compound	symmetry	method	result
YZnPb	P63/mmc	PBEsol	min. optical phonon freq. at Γ (imag. as negative) 46.87 cm^-1
barium squarate (BaC4O4)	I41/amd, #141	MACE-MPA-0 (machine-learned potential)	min. optical phonon freq. at Γ (imag. as negative) 51.22 cm^-1
Co5MoWTa	Amm2, #38	PET-OMat-S (machine-learned potential)	min. optical phonon freq. at Γ (imag. as negative) 67.81 cm^-1
CuNbSe3	C2/m	MACE-MPA-0 (machine-learned potential)	min. optical phonon freq. at Γ (imag. as negative) -54.45 cm^-1
Ta2BaK2O7	I4/mmm, #139	LDA	min. optical phonon freq. at Γ (imag. as negative) 71.98 cm^-1
Al4FeSc2Si2	I4/mmm, #139	SevenNet-l3i5 (machine-learned potential)	min. optical phonon freq. at Γ (imag. as negative) 96.26 cm^-1
KBaAs	F-43m	PBEsol	min. optical phonon freq. at Γ (imag. as negative) 104.8 cm^-1; birefringence Δn (ne − no) 0.000
BiCd3Cl3	Pm, #6	PBEsol	min. optical phonon freq. at Γ (imag. as negative) 20.61 cm^-1